Computed values

| crystal | symmetry | system | theory | remark | net magnetic moment [μB per atom] | experiment |
|---|---|---|---|---|---|---|
| Co1 Ni2 | Immm | - | MS-B86bl | - | 1.03 | - |
| Al1 Co1 Cu1 Ir1 | F-43m | (110) surface, 4.1 Å film | HSE03 | - | 0.52 | - |
| Co1 Fe3 Ni1 | P4mm | (110) surface, 5.2 Å film | PBEsol | - | 2.13 | - |
| Ce1 Mg1 | Pm-3m | - | PBEsol | doubtful | 0.22 | - |
| Ge1 Mn3 | Pm-3m | - | r2SCAN | - | 2.34 | Ge1 Mn3 (D0_22, I4/mmm): saturation moment per atom 0.23 μB (298 K, composition Mn3.4Ge) |
| Co2 Ga5 Hf1 | I4/mmm | - | r2SCAN | - | 0.08 | - |
| Mn1 O4 Ti1 | I-4m2 | (100) surface, 7.4 Å film | vdW-DF-C09 | - | 0.50 | - |
| Mn3 Nb2 Ta1 | P4/mmm | (110) surface, 6.4 Å film | AM05 | - | 0.48 | - |
| CdCl2-type CoCl2 | - | nanosheet, 2 layers | r2SCAN+SOC | - | 1.00 | - |
| Co3 Ir1 Ru1 | - | film, in (010) orientation,, about 7 Å thick (on the ordered crystal's own axes), with Mn for the outermost Co | HSE06 | - | 2.11 | - |
| Fe1 Zn4 Zr5 | P4/mmm | - | r2SCAN+rVV10 | - | 0.04 | - |
| La1 Ni1 O4 Sr1 | I4mm | (100) surface, 3.8 Å film | HSE12 | - | 0.14 | - |